DFT results

- alpha-quartz silica, substitutional Ga on the Si site paired with substitutional Ga on the Si site (Ga_Si–Ga_Si), ground-state configuration in each charge state: hybrid DFT (HSE06) (remark: the pair may not be bound; not checked against measurements) lowest principal value of the elastic dipole (positive if it expands the crystal) (charge -2, Fermi level at the valence band top) 1.1 eV, middle principal value of the elastic dipole (positive if it expands the crystal) (charge -2, Fermi level at the valence band top) 2.7 eV, highest principal value of the elastic dipole (positive if it expands the crystal) (charge -2, Fermi level at the valence band top) 5.8 eV
- alpha-aluminum oxide, substitutional Zr on the Al site paired with substitutional N on the O site (Zr_Al–N_O), ground-state configuration in each charge state: DFT (r2SCAN) (remark: not checked against measurements) lowest principal value of the elastic dipole (positive if it expands the crystal) (charge 0) 16.3 eV, middle principal value of the elastic dipole (positive if it expands the crystal) (charge 0) 21.1 eV, highest principal value of the elastic dipole (positive if it expands the crystal) (charge 0) 21.9 eV